Relaxed structures from a DFT study of these cases:
- the reaction Pd(acac)* + Cl* + Hacac(g) → Pd(acac)2* + HCl(g) at a top Pd atom (originally bonded to 4 Cl) on α-PdCl2(110)
- the reaction Pd(acac)2* → Pd vacancy + Pd(acac)2(g) at a top Pd atom (originally bonded to 4 Cl) on α-PdCl2(110)
- the reaction Pd* + 2 Cl* → Pd vacancy + PdCl2(g) at a top Pd atom (originally bonded to 4 Cl) on α-PdCl2(110)
- the reaction Pd* + 2 Cl* + 2 Hacac(g) → Pd vacancy + Pd(acac)2(g) + 2 HCl(g) at a top Pd atom (originally bonded to 4 Cl) on α-PdCl2(110)
- the vacancy left by removing a top Pd atom (originally bonded to 4 Cl) and 2 Cl on α-PdCl2(110)
- the etch reaction PdCl2(s) + 2 Hacac(g) → Pd(acac)2(g) + 2 HCl(g) of bulk PdCl2 (Pnnm)
- a top Pd atom (originally bonded to 4 Cl) carrying 1 acac (the surface has 1 Cl fewer) on α-PdCl2(110)
- a top Pd atom (originally bonded to 4 Cl) carrying 2 acac (the surface has 2 Cl fewer) on α-PdCl2(110)

They can include metastable forms and reference structures, such as a clean host or a free molecule. Learned potentials proposed many of the starting structures, and made any amorphous part.

A slab (C10Cl46H14O4Pd24), relaxed in r2SCAN+rVV10 with the first 20 atoms held:
98
Lattice="13.2985 0 0 6.4494 11.6299 0 0 0 30" pbc="T T F"
Cl 9.604 1.729 6
Cl 7.892 4.637 6
Cl 6.179 7.544 6
Cl 17.766 10.452 6
Cl 6.134 1.641 6.928
Cl 4.422 4.548 6.93
Cl 16.008 7.456 6.928
Cl 14.296 10.364 6.93
Pd 11.44 0.853 7.105
Pd 3.921 2.296 7.088
Pd 9.727 3.76 7.105
Pd 15.507 5.203 7.088
Pd 8.015 6.668 7.105
Pd 13.795 8.111 7.088
Pd 6.303 9.575 7.104
Pd 12.083 11.018 7.088
Cl 3.413 0.039 7.16
Cl 1.701 2.946 7.162
Cl 13.287 5.854 7.16
Cl 11.575 8.761 7.162
Cl 11.607 2.913 8.145
Cl 9.882 5.805 8.166
Cl 8.163 8.714 8.167
Cl 6.46 11.624 8.158
Cl 8.571 1.109 9.471
Cl 6.81 4.001 9.533
Cl 16.705 9.814 9.522
Cl 5.101 6.896 9.551
Cl 13.286 9.774 10.321
Cl 3.403 3.96 10.409
Cl 5.126 1.057 10.497
Pd 11.071 10.427 10.527
Pd 10.424 0.247 10.56
Pd 2.903 1.706 10.564
Cl 13.984 2.362 10.609
Pd 8.7 3.149 10.561
Pd 14.494 4.621 10.647
Pd 6.969 6.041 10.614
Pd 12.789 7.528 10.617
Cl 10.568 8.169 10.563
Pd 5.261 8.95 10.604
Cl 15.007 6.876 10.662
Cl 8.856 11.078 10.722
Cl 12.302 5.293 10.964
Cl 10.593 2.315 11.593
Cl 8.838 5.173 11.676
Cl 7.111 8.083 11.697
Cl 18.72 11.004 11.654
Cl 7.595 0.594 12.946
Cl 15.685 9.263 13.043
Cl 5.767 3.439 13.091
Cl 4.034 6.315 13.13
Cl 12.303 9.305 13.669
Pd 1.838 1.101 13.945
Cl 2.143 3.415 13.867
Cl 4.094 0.532 14.032
Cl 12.91 1.66 14.025
Cl 9.698 7.602 14.003
Pd 10.092 9.886 13.951
Pd 7.688 2.608 14.075
Pd 15.874 11.341 14.05
Pd 5.918 5.475 14.166
Pd 17.501 8.376 14.163
Cl 7.874 10.469 14.262
Pd 11.887 7.307 14.743
Cl 9.581 1.769 15.104
Cl 17.64 10.419 15.243
Cl 7.766 4.599 15.264
O 13.775 6.972 15.264
Cl 6.019 7.491 15.307
Pd 13.726 3.304 15.419
H 14.248 9.583 15.613
O 11.569 5.542 15.692
H 3.725 4 16.068
C 14.539 7.521 16.119
C 14.357 8.955 16.499
O 14.392 4.775 16.594
H 9.469 7.03 16.623
C 15.526 5.349 16.708
C 15.581 6.751 16.674
O 12.417 2.689 16.807
C 10.962 5.514 16.813
C 3.451 4.533 16.984
H 16.427 7.26 17.117
H 13.426 9.045 17.067
H 15.179 9.314 17.115
H 4.295 5.15 17.287
C 10.276 6.758 17.306
H 10.987 7.589 17.302
C 11.488 3.12 17.553
C 10.861 4.37 17.616
H 3.236 3.778 17.743
H 10.733 1.182 17.989
H 9.876 6.631 18.31
C 11.037 2.071 18.544
H 10.182 4.477 18.45
H 11.882 1.786 19.173
H 10.213 2.412 19.165

A slab (C10Cl46H14O4Pd24), relaxed in r2SCAN+rVV10 with the first 20 atoms held:
98
Lattice="13.2985 0 0 6.4494 11.6299 0 0 0 30" pbc="T T F"
Cl 9.604 1.729 6
Cl 7.892 4.637 6
Cl 6.179 7.544 6
Cl 17.766 10.452 6
Cl 6.134 1.641 6.928
Cl 4.422 4.548 6.93
Cl 16.008 7.456 6.928
Cl 14.296 10.364 6.93
Pd 11.44 0.853 7.105
Pd 3.921 2.296 7.088
Pd 9.727 3.76 7.105
Pd 15.507 5.203 7.088
Pd 8.015 6.668 7.105
Pd 13.795 8.111 7.088
Pd 6.303 9.575 7.104
Pd 12.083 11.018 7.088
Cl 3.413 0.039 7.16
Cl 1.701 2.946 7.162
Cl 13.287 5.854 7.16
Cl 11.575 8.761 7.162
Cl 11.601 2.902 8.158
Cl 9.863 5.799 8.185
Cl 8.173 8.716 8.157
Cl 6.457 11.628 8.161
Cl 8.582 1.124 9.506
Cl 5.163 6.925 9.527
Cl 16.733 9.824 9.53
Cl 6.8 3.98 9.619
Cl 5.104 1.037 10.328
Cl 14.983 6.854 10.325
Pd 12.769 7.509 10.536
Cl 13.273 9.769 10.456
Pd 11.05 10.415 10.523
Pd 10.43 0.248 10.593
Pd 2.899 1.701 10.601
Pd 8.693 3.137 10.646
Cl 3.407 3.958 10.611
Pd 14.486 4.606 10.613
Cl 12.262 5.253 10.62
Pd 5.298 8.969 10.608
Cl 8.831 11.073 10.583
Pd 6.98 6.039 10.657
Cl 10.555 8.16 10.737
Cl 14.011 2.368 10.955
Cl 10.591 2.292 11.67
Cl 7.162 8.104 11.679
Cl 18.728 11.018 11.686
Cl 8.789 5.143 11.803
Cl 7.511 0.568 12.961
Cl 4.084 6.34 13
Cl 15.663 9.269 12.981
Cl 5.617 3.347 13.206
Cl 3.981 0.383 13.66
Cl 14.033 6.36 13.657
Cl 12.259 9.193 13.95
Pd 11.826 6.915 13.986
Pd 10.021 9.762 13.994
Pd 17.504 8.386 14.066
Cl 7.806 10.399 14.118
Pd 15.795 11.31 14.052
Pd 7.561 2.539 14.164
Pd 5.835 5.424 14.193
Cl 11.565 4.616 14.283
Cl 9.612 7.508 14.407
Pd 2.052 0.849 14.856
Cl 9.469 1.703 15.183
Cl 6.051 7.512 15.172
Cl 17.579 10.4 15.209
O 2.554 2.729 15.445
Cl 7.566 4.486 15.428
Pd 13.588 4.92 15.388
O 13.647 1.276 15.779
H 5.118 1.661 15.763
C 3.513 2.98 16.244
O 15.15 5.705 16.369
C 4.473 1.886 16.618
H 6.821 10.419 16.652
H 3.924 0.969 16.847
C 3.754 4.246 16.797
C 16.295 5.425 16.832
C 13.16 0.862 16.876
O 13.267 3.632 16.875
H 10.516 4.227 16.852
H 16.752 7.503 17.025
C 12.219 3.078 17.341
H 4.675 4.307 17.361
C 6.703 11.164 17.438
C 12.23 1.689 17.541
H 5.096 2.165 17.465
C 16.88 6.587 17.604
C 11.056 3.921 17.754
H 4.634 6.445 17.837
H 7.675 11.281 17.93
H 11.538 1.242 18.243
H 11.403 4.83 18.246
H 19.286 10.823 18.185
H 10.365 3.377 18.397
H 16.313 6.705 18.531

A slab (C10Cl46H14O4Pd24), relaxed in r2SCAN+rVV10 with the first 20 atoms held:
98
Lattice="13.2985 0 0 6.4494 11.6299 0 0 0 30" pbc="T T F"
Cl 9.604 1.729 6
Cl 7.892 4.637 6
Cl 6.179 7.544 6
Cl 17.766 10.452 6
Cl 6.134 1.641 6.928
Cl 4.422 4.548 6.93
Cl 16.008 7.456 6.928
Cl 14.296 10.364 6.93
Pd 11.44 0.853 7.105
Pd 3.921 2.296 7.088
Pd 9.727 3.76 7.105
Pd 15.507 5.203 7.088
Pd 8.015 6.668 7.105
Pd 13.795 8.111 7.088
Pd 6.303 9.575 7.104
Pd 12.083 11.018 7.088
Cl 3.413 0.039 7.16
Cl 1.701 2.946 7.162
Cl 13.287 5.854 7.16
Cl 11.575 8.761 7.162
Cl 0.017 0.003 8.15
Cl 11.606 2.904 8.151
Cl 9.881 5.81 8.161
Cl 8.169 8.715 8.162
Cl 8.538 1.109 9.485
Cl 6.807 3.999 9.524
Cl 5.09 6.906 9.528
Cl 16.705 9.824 9.483
Cl 5.117 1.049 10.386
Cl 14.991 6.863 10.388
Pd 10.41 0.249 10.54
Cl 13.284 9.774 10.493
Pd 2.909 1.707 10.634
Pd 8.689 3.149 10.567
Cl 3.417 3.962 10.641
Pd 14.497 4.613 10.635
Cl 12.276 5.259 10.612
Pd 6.959 6.047 10.589
Pd 12.777 7.516 10.558
Pd 5.262 8.966 10.568
Pd 11.063 10.426 10.557
Cl 8.846 11.082 10.612
Cl 10.561 8.17 10.718
Cl 14.016 2.374 10.961
Cl 10.575 2.294 11.608
Cl 18.73 11.031 11.606
Cl 8.825 5.189 11.656
Cl 7.108 8.094 11.659
Cl 7.556 0.534 12.979
Cl 15.724 9.249 12.977
Cl 5.779 3.399 13.062
Cl 4.057 6.299 13.077
Cl 4.078 0.425 13.862
Cl 13.946 6.282 13.876
Cl 11.233 4.708 14.028
Pd 11.738 6.951 13.955
Cl 12.289 9.2 14.048
Pd 10.052 9.797 13.956
Cl 7.841 10.426 14.029
Pd 15.881 11.305 14.025
Pd 7.697 2.568 14.061
Pd 5.923 5.441 14.135
Pd 17.566 8.383 14.066
Cl 9.526 7.563 14.221
Cl 9.571 1.712 15.117
Cl 17.732 10.441 15.114
Pd 2.224 0.563 15.246
Cl 7.768 4.57 15.233
Cl 6.052 7.473 15.24
Pd 13.163 4.612 15.279
H 5.537 1.97 15.62
H 15.902 6.837 15.663
O 0.486 0.773 16.211
O 12.494 2.991 16.239
O 2.759 2.149 16.346
O 14.793 4.34 16.414
C 5.147 2.084 16.636
C 3.83 2.792 16.589
C 15.899 4.936 16.621
C 15.95 6.43 16.677
C 3.767 4.178 16.825
H 5.018 1.079 17.041
H 4.674 4.693 17.11
H 16.864 6.789 17.146
H 5.881 2.641 17.216
H 15.074 6.808 17.209
C 13.707 0.784 17.48
C 12.48 2.897 17.507
H 7.722 10.49 17.781
H 11.233 4.589 17.852
C 12.889 1.713 18.139
H 2.284 0.214 18.284
C 12.082 4.09 18.323
H 12.916 4.796 18.335
C 7.708 11.465 18.271
H 12.767 1.629 19.209
H 11.84 3.82 19.35
H 7.362 11.367 19.299

A slab (C10Cl46H14O4Pd24), relaxed in r2SCAN+rVV10 with the first 20 atoms held:
98
Lattice="13.2985 0 0 6.4494 11.6299 0 0 0 30" pbc="T T F"
Cl 9.604 1.729 6
Cl 7.892 4.637 6
Cl 6.179 7.544 6
Cl 17.766 10.452 6
Cl 6.134 1.641 6.928
Cl 4.422 4.548 6.93
Cl 16.008 7.456 6.928
Cl 14.296 10.364 6.93
Pd 11.44 0.853 7.105
Pd 3.921 2.296 7.088
Pd 9.727 3.76 7.105
Pd 15.507 5.203 7.088
Pd 8.015 6.668 7.105
Pd 13.795 8.111 7.088
Pd 6.303 9.575 7.104
Pd 12.083 11.018 7.088
Cl 3.413 0.039 7.16
Cl 1.701 2.946 7.162
Cl 13.287 5.854 7.16
Cl 11.575 8.761 7.162
Cl 11.608 2.911 8.142
Cl 8.191 8.73 8.137
Cl 9.869 5.801 8.183
Cl 6.461 11.624 8.161
Cl 8.538 1.113 9.427
Cl 5.154 6.904 9.396
Cl 16.65 9.784 9.481
Cl 6.748 3.97 9.551
Cl 3.402 3.966 10.42
Cl 13.263 9.772 10.446
Pd 10.373 0.221 10.515
Cl 5.124 1.043 10.518
Cl 14.986 6.873 10.457
Pd 5.255 8.933 10.493
Pd 2.912 1.71 10.596
Cl 13.996 2.361 10.63
Pd 8.646 3.133 10.559
Pd 14.486 4.62 10.577
Pd 6.963 6.037 10.555
Pd 12.769 7.517 10.629
Pd 11.056 10.422 10.661
Cl 12.274 5.264 10.788
Cl 10.554 8.166 10.795
Cl 8.85 11.1 10.87
Cl 7.16 8.126 11.546
Cl 10.541 2.286 11.558
Cl 18.653 10.939 11.612
Cl 8.747 5.136 11.732
H 12.949 1.605 12.826
Cl 4.2 6.406 12.82
Cl 7.594 0.558 12.9
Cl 15.633 9.221 13.026
Cl 5.646 3.364 13.116
C 12.697 1.475 13.874
Cl 14.078 6.264 13.949
H 11.708 1.915 14.041
Cl 12.398 9.064 14.027
Cl 4.43 0.372 14.126
H 12.663 0.425 14.147
Pd 7.554 2.521 14.128
Pd 5.896 5.452 14.066
Pd 17.508 8.358 14.054
Pd 15.74 11.237 14.134
O 14.097 3.293 14.173
Pd 11.861 6.787 14.284
Pd 10.244 9.791 14.339
Cl 9.665 7.556 14.51
Cl 11.166 4.654 14.561
C 13.639 2.249 14.712
Cl 8.118 10.624 14.802
Cl 6.154 7.549 15.024
Pd 15.204 4.615 15.108
Pd 2.476 1.114 15.274
Cl 9.36 1.628 15.276
Cl 7.541 4.473 15.371
Cl 17.425 10.252 15.407
O 3.162 3.067 15.724
C 13.932 1.725 16.04
O 16.162 6.037 16.08
H 13.383 0.804 16.231
H 5.537 1.794 16.195
C 4.085 3.285 16.62
C 3.758 5.774 16.935
C 4.902 2.105 17.031
C 4.353 4.518 17.184
H 4.255 1.256 17.269
C 14.124 2.506 17.287
O 14.25 3.717 17.335
H 17.249 7.871 17.277
C 4.186 6.936 17.78
H 5.532 2.338 17.885
H 5.156 4.528 17.906
H 5.247 6.889 18.016
H 1.363 0.739 18.411
C 14.117 1.675 18.546
H 16.92 6.896 18.717
H 13.082 1.413 18.786
H 14.531 2.25 19.371

A slab (C10Cl46H14O4Pd24), relaxed in r2SCAN+rVV10 with the first 20 atoms held:
98
Lattice="13.2985 0 0 6.4494 11.6299 0 0 0 30" pbc="T T F"
Cl 9.604 1.729 6
Cl 7.892 4.637 6
Cl 6.179 7.544 6
Cl 17.766 10.452 6
Cl 6.134 1.641 6.928
Cl 4.422 4.548 6.93
Cl 16.008 7.456 6.928
Cl 14.296 10.364 6.93
Pd 11.44 0.853 7.105
Pd 3.921 2.296 7.088
Pd 9.727 3.76 7.105
Pd 15.507 5.203 7.088
Pd 8.015 6.668 7.105
Pd 13.795 8.111 7.088
Pd 6.303 9.575 7.104
Pd 12.083 11.018 7.088
Cl 3.413 0.039 7.16
Cl 1.701 2.946 7.162
Cl 13.287 5.854 7.16
Cl 11.575 8.761 7.162
Cl 11.614 2.912 8.136
Cl 8.185 8.726 8.144
Cl 9.878 5.808 8.169
Cl 6.456 11.623 8.167
Cl 8.549 1.123 9.419
Cl 5.12 6.897 9.408
Cl 6.777 3.975 9.516
Cl 16.632 9.781 9.492
Cl 5.128 1.039 10.444
Cl 14.989 6.866 10.412
Pd 10.376 0.224 10.511
Pd 8.673 3.148 10.537
Cl 3.415 3.961 10.507
Pd 6.958 6.04 10.534
Pd 5.232 8.924 10.504
Cl 13.277 9.773 10.499
Pd 2.917 1.704 10.61
Pd 14.493 4.614 10.592
Pd 12.776 7.515 10.618
Pd 11.064 10.419 10.641
Cl 12.275 5.261 10.696
Cl 14.005 2.358 10.763
Cl 10.564 8.167 10.822
Cl 8.849 11.086 10.78
Cl 10.573 2.295 11.542
Cl 7.132 8.114 11.564
Cl 18.634 10.927 11.628
Cl 8.766 5.167 11.679
Cl 7.669 0.562 12.89
Cl 4.195 6.376 12.89
H 13.208 1.288 13.041
Cl 5.774 3.392 13.047
Cl 15.628 9.175 13.087
Cl 14.054 6.125 13.848
H 11.718 1.699 13.869
Cl 4.447 0.432 13.962
C 12.707 1.259 14.009
Pd 7.644 2.531 14.107
Pd 5.934 5.444 14.093
Pd 11.857 6.82 14.145
Pd 17.483 8.312 14.142
Cl 12.487 9.089 14.112
Cl 10.976 4.737 14.201
Pd 15.743 11.198 14.186
Pd 10.315 9.84 14.256
H 12.621 0.235 14.355
Cl 9.703 7.63 14.49
O 13.533 3.33 14.589
Cl 8.168 10.638 14.599
C 13.453 2.133 14.946
Cl 6.129 7.516 15.122
Pd 2.537 1.115 15.164
Cl 9.401 1.602 15.306
Cl 7.62 4.483 15.356
Cl 17.34 10.171 15.536
O 3.193 3.017 15.554
Pd 14.529 4.686 15.586
H 5.644 1.923 15.925
C 14.007 1.565 16.162
H 0.33 0.575 16.402
C 4.106 3.318 16.406
O 15.65 6.029 16.509
C 5.077 2.248 16.803
C 4.267 4.588 16.975
C 3.488 5.767 17.013
H 4.527 1.371 17.158
C 14.375 2.348 17.321
O 14.563 3.58 17.321
H 17.02 7.851 17.409
H 5.768 2.583 17.572
H 5.179 4.677 17.551
C 4.025 6.901 17.846
H 5.107 6.863 17.944
H 1.63 0.625 18.479
C 1.226 1.626 18.626
H 16.874 6.833 18.841
H 13.533 1.52 19.077
H 1.853 2.202 19.302
